Calculated properties

1. Fe2Si3 (P-3m1): DFT (r2SCAN) bulk modulus 226 GPa
2. Sc$_{2}$MnNi$_{3}$ (P6$_{3}$/mmc): DFT (r2SCAN) bulk modulus 129 GPa
3. ordered MgTe$_{0.25}$Se$_{0.5}$S$_{0.25}$ (P$\bar{4}$m2): r²SCAN+rVV10 bulk modulus 49 GPa
4. calcium sulfite (R$\bar{3}$): DFT (r2SCAN) bulk modulus 51 GPa
5. In$_{5}$As$_{3}$Se$_{3}$ (Cm): r²SCAN+rVV10 bulk modulus 39 GPa
6. Ca$_{2}$MnIr$_{3}$ (R$\bar{3}$m): DFT (r2SCAN) bulk modulus 137 GPa
7. SrWN$_{3}$ (P2$_{1}$/c): r²SCAN+rVV10 bulk modulus 87 GPa
8. MoAlGe (P3$_{2}$12): DFT (r2SCAN) bulk modulus 176 GPa